| compound | case | method | remark | log10 of the uptake rate on Mo(110) over that on SiO2 (250 °C) | log10 of the uptake rate on Mo(110) over that on SiO2 (400 °C) | log10 of the uptake rate on Mo(110) over that on SiO2 (550 °C) |
|---|---|---|---|---|---|---|
| bare Mo(110) versus amorphous SiO2 with 4.1 OH per nm² | initial uptake of MoCl5 after the inhibitor diethyl disulfide (100 Pa; a full layer wherever it stays), precursor at 10 Pa | transition-state theory on rev-vdW-DF2//r2SCAN+rVV10 (no better than guessing on published processes) | this method missed its lab check on sticking probabilities; first steps on ideal surfaces, not a film's selectivity; one patch of a glass that a learned potential made; the slab has a lower form; this approach missed its lab check on selectivity; uptake on Mo(110) is rough; uptake on SiO2 may be too low | 2.0 | 2.5 | 2.8 |